Computed values

When Al2GaAs3 (I-4m2) is calculated with DFT-PBEsol, the energy of formation is -0.39 eV/atom.
When ordered Ge<sub>0.5</sub>Si<sub>0.5</sub>O<sub>2</sub> (I-4, tetragonal) is calculated with revPBE, the energy of formation is -2.10 eV/atom.
We ran PET-OMat-S (machine-learned potential) on Zr<sub>6</sub>CN<sub>5</sub> (P2/m, monoclinic) and found that its energy of formation is -1.69 eV/atom.
When BaPbZrHfO<sub>6</sub> (Pmmm, orthorhombic) is calculated with DFT-r2SCAN (remark: doubtful: it includes the strain energy of another functional's geometry), the energy of formation is -3.22 eV/atom.
When SnGe<sub>2</sub>O<sub>6</sub> (C2, monoclinic) is calculated with MACE-MPA-0 (machine-learned potential), the energy of formation is -1.70 eV/atom.
When ordered Mg<sub>0.4</sub>Cd<sub>0.6</sub>Te (Imm2, orthorhombic) is calculated with PW91 (remark: doubtful: it includes the strain energy of another functional's geometry), the energy of formation is -0.62 eV/atom.
When TaTiO<sub>4</sub> (P-42<sub>1</sub>m, tetragonal) is calculated with DFT-PBE (remark: doubtful: it includes the strain energy of another functional's geometry), the energy of formation is -2.93 eV/atom.
We ran DFT-PBE on Hf3ZrS8 (P-4m2) and found that its energy of formation is -1.31 eV/atom.